Q: What does SevenNet-l3i5 (machine-learned potential) give for monoclinic ordered ZnSiP1.5Sb0.5 (C2)?
A: The enthalpy of formation is -0.22 eV atom⁻¹.

Q: What does MS-PBEl give for Pt4AgTi4Cu (Pmm2) (remark: doubtful: it includes the strain energy of another functional's geometry)?
A: The enthalpy of formation is -0.69 eV atom⁻¹.

Task: estimate the SevenNet-0 (machine-learned potential) result for monoclinic Sb2TlO4F (C2/m).
Answer: enthalpy of formation -1.25 eV atom⁻¹

Task: estimate the SevenNet-l3i5 (machine-learned potential) result for rhombohedral GaAuCaSr (R3m).
Answer: enthalpy of formation -0.57 eV atom⁻¹

Task: estimate the TPSS result for tetragonal AlAgSiS4 (I-4) (remark: doubtful: it includes the strain energy of another functional's geometry).
Answer: enthalpy of formation -0.71 eV atom⁻¹

Q: What does SCAN+rVV10 give for hexagonal AlPdZr (P63/mmc)?
A: The enthalpy of formation is -0.79 eV atom⁻¹.

Q: What does MACE-MPA-0 (machine-learned potential) give for monoclinic ordered AuBr1.5Cl0.5 (Pm) (remark: doubtful: it includes the strain energy of another functional's geometry)?
A: The enthalpy of formation is -0.27 eV atom⁻¹.

Q: What does SOGGA11 give for tetragonal GaIn2PSb2 (P-4m2)?
A: The enthalpy of formation is -0.02 eV atom⁻¹.

Task: estimate the PBEsol result for tetragonal GaAl2Ni2V (I4/mmm).
Answer: enthalpy of formation -0.48 eV atom⁻¹

Task: estimate the RPA@r2SCAN result for monoclinic CdSrH2O2F2 (Pm).
Answer: enthalpy of formation -2.19 eV atom⁻¹

Q: What does r2SCAN give for monoclinic ordered PtSi1.5Ge0.5 (Pm)?
A: The enthalpy of formation is -0.39 eV atom⁻¹.

Q: What does r2SCAN give for orthorhombic MoHf2N (Immm)?
A: The enthalpy of formation is -0.69 eV atom⁻¹.

Q: What does PBEsol give for kesterite ZnAg2SiS4?
A: The enthalpy of formation is -0.52 eV atom⁻¹.

Task: estimate the PBEsol result for Ru2CuNi (Pmm2).
Answer: enthalpy of formation 0.14 eV atom⁻¹

Q: What does MS-B86bl give for LiKHgTe (F-43m)?
A: The enthalpy of formation is -0.63 eV atom⁻¹.

Q: What does r2SCAN+D3(BJ)-ATM give for monoclinic GaCdAgSe3 (Cm)?
A: The enthalpy of formation is -0.57 eV atom⁻¹.

Task: estimate the PET-MAD-S 1.6 (machine-learned potential) result for BeZn3S3Te (P3m1).
Answer: enthalpy of formation -0.85 eV atom⁻¹

Task: estimate the PBEsol+D3(BJ) result for monoclinic ordered SiSe1.5S0.5 (C2).
Answer: enthalpy of formation -0.46 eV atom⁻¹

Task: estimate the MS2 result for tetragonal ordered Cs0.5Na0.5MgAs0.75P0.25 (I4mm) (remark: doubtful: it includes the strain energy of another functional's geometry).
Answer: enthalpy of formation -0.67 eV atom⁻¹

Task: estimate the r2SCAN result for orthorhombic Pb3CaSe4 (Cmmm).
Answer: enthalpy of formation -1.08 eV atom⁻¹

Q: What does r2SCAN+D3(BJ)+SOC give for orthorhombic ordered HgS0.75Te0.25 (Amm2)?
A: The enthalpy of formation is -0.24 eV atom⁻¹.

Task: estimate the PET-OMat-S+D3(BJ) (machine-learned potential) result for tetragonal Al5In2P7 (I-4m2).
Answer: enthalpy of formation -0.46 eV atom⁻¹

Task: estimate the HSE06 result for hexagonal Cu5Mg (P-62m).
Answer: enthalpy of formation -0.04 eV atom⁻¹

Task: estimate the HSE06 result for rhombohedral ordered Ba2NBr0.5I0.5 (R-3m).
Answer: enthalpy of formation -1.22 eV atom⁻¹